Within DFT (r2SCAN), a neutral Ba vacancy (9-fold site) in Ba3SeO6 (R-3, rhombohedral) (30-site supercell) is found to have a mean radial displacement of the defect's first coordination shell (positive outward) of 0.061 Å and a max. displacement of host atoms of 0.214 Å.

Within DFT (r2SCAN), a neutral Pt vacancy (next to 1 As and 7 Pt) in Ba2Pt8As (Cm, monoclinic) (33-site supercell) is found to have a mean radial displacement of the defect's first coordination shell (positive outward) of 0.032 Å and a max. displacement of host atoms of 0.113 Å.

A neutral Co vacancy in K5CoSeO2 (P4/mmm, tetragonal) (36-site supercell) was studied in DFT (r2SCAN), where its mean radial displacement of the defect's first coordination shell (positive outward) equals 0.257 Å and its max. displacement of host atoms equals 0.257 Å.

A neutral Rh vacancy (5-fold site) in La2Rh3ZnP4 (P-4m2, tetragonal) (30-site supercell) was studied in DFT (r2SCAN), where its mean radial displacement of the defect's first coordination shell (positive outward) equals 0.079 Å and its max. displacement of host atoms equals 0.302 Å.

A neutral Se vacancy (site 8 of 8) in Cd5Zn3Se8 (Cm, monoclinic) (32-site supercell) was studied in DFT (r2SCAN), where its mean radial displacement of the defect's first coordination shell (positive outward) equals -0.289 Å and its max. displacement of host atoms equals 0.598 Å.

Within hybrid DFT (HSE06), a neutral F vacancy (site 1 of 5) in NaHf2VF11 (C2/m) (30-atom cell) is found to have a mean radial displacement of the defect's first coordination shell (positive outward) of -0.052 Å and a max. displacement of host atoms of 0.316 Å.

Within DFT (r2SCAN), a neutral Al-on-P antisite defect (next to 4 Al) in In2Al3P2As3 (Cm, monoclinic) (30-site supercell) is found to have a mean radial displacement of the defect's first coordination shell (positive outward) of 0.141 Å and a max. displacement of host atoms of 0.230 Å.

Within DFT-PBEsol, a neutral Pd vacancy (12-fold site) in NpPd5Al2 (Fmmm, orthorhombic) (32-site supercell) is found to have a mean radial displacement of the defect's first coordination shell (positive outward) of -0.012 Å and a max. displacement of host atoms of 0.050 Å.

A neutral Pb vacancy in ScPb2BiO6 (P21/c) (40-atom cell) was studied in DFT-PBEsol, where its mean radial displacement of the defect's first coordination shell (positive outward) equals 0.197 Å and its max. displacement of host atoms equals 0.382 Å.

A neutral Ga-on-Sc antisite defect in ScGa3Al2N6 (P-4m2, tetragonal) (48-site supercell) was studied in hybrid DFT (HSE06), where its mean radial displacement of the defect's first coordination shell (positive outward) equals -0.089 Å and its max. displacement of host atoms equals 0.090 Å.

A neutral Ge vacancy in YbMn2Ge2 (I4/mmm, tetragonal) (25-site supercell) was studied in DFT-PBEsol, where its mean radial displacement of the defect's first coordination shell (positive outward) equals -0.087 Å and its max. displacement of host atoms equals 0.097 Å.

A neutral Mg vacancy (site 4 of 4) in Mg7In4Sn (P-3m1, trigonal) (48-site supercell) was studied in DFT (r2SCAN), where its mean radial displacement of the defect's first coordination shell (positive outward) equals -0.044 Å and its max. displacement of host atoms equals 0.093 Å.

Within DFT (r2SCAN), a neutral vanadium-on-La antisite defect in MgLa2VO6 (R-3, rhombohedral) (30-site supercell) is found to have a mean radial displacement of the defect's first coordination shell (positive outward) of -0.423 Å and a max. displacement of host atoms of 0.436 Å.

A neutral Hg-on-Se antisite defect (site 4 of 5) in Hg3Zn2Se5 (Cm, monoclinic) (30-site supercell) was studied in DFT (r2SCAN), where its mean radial displacement of the defect's first coordination shell (positive outward) equals 0.152 Å and its max. displacement of host atoms equals 1.459 Å.

Within DFT (r2SCAN), a neutral O vacancy in double perovskite Ba2CdWO6 (Fm-3m, cubic) (30-site supercell) (remark: doubtful: the result may have an error that comes from the set-up or the analysis) is found to have a mean radial displacement of the defect's first coordination shell (positive outward) of 0.036 Å.

A neutral Ga vacancy (site 2 of 2) in InGa6As7 (R3, rhombohedral) (28-site supercell) was studied in DFT (r2SCAN), where its mean radial displacement of the defect's first coordination shell (positive outward) equals -0.202 Å and its max. displacement of host atoms equals 0.285 Å.

Within DFT (r2SCAN), a neutral In vacancy in CuIn4AlO8 (F-43m, cubic) (28-site supercell) is found to have a mean radial displacement of the defect's first coordination shell (positive outward) of 0.181 Å and a max. displacement of host atoms of 0.286 Å.

Within DFT (r2SCAN), a neutral La-on-Al antisite defect (4-fold site) in La2Pt4Al3Sn (P-4m2, tetragonal) (30-site supercell) is found to have a mean radial displacement of the defect's first coordination shell (positive outward) of 0.236 Å and a max. displacement of host atoms of 0.247 Å.

A neutral Ca vacancy (13-fold site) in Ca3Mg4Ge4 (C2/m, monoclinic) (33-site supercell) was studied in DFT (r2SCAN), where its mean radial displacement of the defect's first coordination shell (positive outward) equals -0.056 Å and its max. displacement of host atoms equals 0.292 Å.

Within DFT (r2SCAN), a neutral P vacancy (site 5 of 5) in In6P5As (Pm, monoclinic) (24-site supercell) is found to have a mean radial displacement of the defect's first coordination shell (positive outward) of -0.146 Å and a max. displacement of host atoms of 0.447 Å.

Within DFT (r2SCAN), a neutral Bi vacancy (site 1 of 2) in NaRuBi2O6 (R3) (30-atom cell) is found to have a mean radial displacement of the defect's first coordination shell (positive outward) of 0.156 Å and a max. displacement of host atoms of 0.351 Å.

Within r2SCAN+D3(BJ), a neutral Te vacancy in Zr2Se3Te (C2/m, monoclinic) (36-site supercell) is found to have a mean radial displacement of the defect's first coordination shell (positive outward) of 0.316 Å and a max. displacement of host atoms of 0.333 Å.

Within DFT (r2SCAN), a neutral Cu-on-Hf antisite in HfCu4Al (F-43m) (48-atom cell) is found to have a mean radial displacement of the defect's first coordination shell (positive outward) of -0.068 Å and a max. displacement of host atoms of 0.241 Å.

A neutral S vacancy (site 7 of 9) in Ta2W3S9Se (R3m, rhombohedral) (45-site supercell) was studied in r2SCAN+rVV10, where its mean radial displacement of the defect's first coordination shell (positive outward) equals 0.202 Å and its max. displacement of host atoms equals 0.458 Å.